Calculated properties

triclinic Bi7CoO6(BO3)4 [P1]
functional: HSE06 hybrid DFT
calculated least direct gap: 2.62 eV

tetragonal AgBS2 [I-42d]
functional: r²SCANh
calculated least direct gap: 3.13 eV
density: 4.72 g/cm³
energy above competing phases: 46 meV/atom

tetragonal CuZr2O5 [I4/m]
functional: r2SCAN meta-GGA
calculated least direct gap: 1.60 eV

Mg2Be(CN2)3 [Pc]
functional: HSE06 hybrid DFT
calculated least direct gap: 4.89 eV